At the r²SCAN on HSE06 geometries level, substitutional magnesium (Mg_Si) in elemental silicon (Si) (charge +1, spin 3/2, about Td symmetry, nucleus: Si with 4 Si at 2.35 to 2.36 Å, 5.93 Å from the atom with the most spin, mean of 12 alike) (remark: a mean over unlike nuclei or directions) shows a ∫(ρ↑ − ρ↓) dV over the atom's Voronoi cell of 0.035 electrons. According to LAK on r²SCAN geometries, an O atom (bonded to 3 In; to 2 In and 1 Ga without the defect; 1.79 Å from the defect) at an O vacancy (charge +2; the missing O was bonded to 2 In and 1 Ga; nearest metals In at 2.0 Å, In at 2.4 Å, Ga at 2.6 Å, Ga at 3.0 Å and Ga at 3.4 Å) in amorphous oxide with a metal composition of In:Ga:Zn = 3:2:1 (remark: such values missed their lab check; a learned potential made the glass) has a ¹⁷O quadrupolar coupling constant C_Q of 3.40 MHz. According to r²SCAN+rVV10//rev-vdW-DF2, atomic H adsorbed on Ni/Si-terminated NiSi(111) precovered with 5.2 H per nm² (1.16 nm² surface supercell) (remark: the same calculation in rev-vdW-DF2 missed its lab check on clean surfaces; the layer rearranges into a higher form than its reference, and a lower one may exist; the search may have missed a lower arrangement of the layer) has a formation energy with H2(g) as the reference state of -0.07 eV and a shift in adsorption energy vs. the clean surface (positive if weaker) of 0.68 eV. According to r²SCAN on HSE06 geometries, a boron–tin defect pair (B_Si–Sn_Si) in low quartz (silicon(IV) oxide) (charge 0, spin 1/2, about C1 symmetry, nucleus: O with 1 B at 1.50 Å and 1 Sn at 1.97 Å, with the most spin) (remark: the sign means little, as η is near 1) has a ¹⁷O NQCC of 6.79 MHz. At the DFT-LDA level, Al0.75Sc0.25N (wurtzite), La content 12.5% of cation sites (0 GPa, Al30Sc12La6N48 quasirandom supercell, single configuration, one polar domain) (remark: not checked against measurements) shows a piezoelectric tensor component e33 of 2.48 C m⁻², a piezoelectric tensor component e31 of -0.80 C m⁻², a piezoelectric tensor component e15 of -0.51 C m⁻² and an effective thin-film piezoelectric coefficient e31,f of -2.25 C m⁻². According to PBEsol at r²SCAN's lattice, a vacancy of In next to interstitial H in InGaZnO4 (P2/m) (Ga and Zn ordered in rows, charge -2, Cs symmetry, local vibrational mode: the 2nd highest of 3, a bend or wag of H across its bond to O) has a harm. freq. of 809 1/cm. According to HSE06 on r²SCAN geometries (VASP), Y on Ga's site at the intrinsic stacking fault on (111) in GaAs (F-43m) (charge 0) (remark: not checked against measurements) has a segregation energy at the site closest to the fault plane (negative = bound) of -0.180 eV. According to r²SCAN+rVV10, the reaction O-H* + Ru(EtCp)(NC4H4) → O-Ru(EtCp)* + pyrrole (Ru(EtCp)(NC4H4) = (ethylcyclopentadienyl)(pyrrolyl)ruthenium) on beta-Si3N4 (0001) with 6.0 OH and 6.0 NH groups per nm² (1.50 nm² surface unit cell) (remark: the slab has a lower form) has a H–N separation at the saddle point for the bond that forms of 1.02 angstrom, a Ru–O separation at the saddle point for the bond that forms of 2.74 angstrom, an O–H separation at the saddle point for the bond that breaks of 2.05 angstrom, a Ru–N separation at the saddle point for the bond that breaks of 2.55 angstrom, a Ru-C interatomic distance at the TS geometry (min. of 4 bonds broken in the reaction) of 2.21 angstrom and a longest ruthenium–carbon distance in the transition state among the 4 such bonds broken in the reaction of 2.35 angstrom. According to non-spin-polarized r²SCAN+rVV10//rev-vdW-DF2, the surface reaction SiCl3F(a) → SiCl3(a) + F(a) over NbSi2(10-12) (remark: the same calculation in rev-vdW-DF2 missed its lab check; these minima needn't be the lowest) has an activation barrier of the forward step, referenced to the local minimum just before the saddle point of 0.589 eV and an intrinsic reverse barrier from the local minimum adjoining the transition state on the product side of 0.393 eV. At the GGA-PBEsol level, the fcc Al(111) / 7 atomic planes of N-terminated rock-salt TaN(111) / fcc Al(111) junction (listed from the bottom up, matched at 16:13:16 surface cells, strained by up to 0.5%, each crystal's close-packed rows turned from the last one's by 14° then 14°, the two leads aligned) (remark: the same calculation in r2SCAN missed its lab check; an idealized interface) shows an adhesion energy per unit area at the upper Al/TaN interface of 1.69 J/m2. According to one-shot HSE06 on r²SCAN+rVV10 orbitals and geometries, a freestanding HfO2 membrane with (001) faces and 6 cation layers, derived from the monoclinic P21/c polymorph (ε_∥ = -1.5% (biaxial), no surface passivation) (remark: not checked against measurements) has a surface energy (mean of both faces, relative to the equally strained crystal) of 1.55 J/m2, a relative energy (unstrained monoclinic P21/c bulk taken as zero) of 434.4 meV per cation and an energy of the bulk counterpart under the same strain above the strain-free bulk P21/c phase of 22.1 meV per cation. At the HSE06-D3(BJ)//r²SCAN+rVV10 level, the etch step (*C)3Si(OH) + HF(g) + H2O(g) → (*C)3SiF + H2O(g) + H2O(g) (HF replacing OH, with H2O as the proton's relay) on OH-functionalized (0001) surface of 4H-SiC (one Si–OH bond per top Si atom) (0.98 nm² supercell) (remark: r2SCAN+rVV10 missed its lab check on barriers; on the hexagonally stacked one of this polytype's two terraces) shows an energy barrier from the adsorbed reactants to the transition state of 1.66 eV, a transition state energy E_TS referenced to the free reactants of 0.71 eV and a transition-state energy relative to the adsorbed products of 1.83 eV.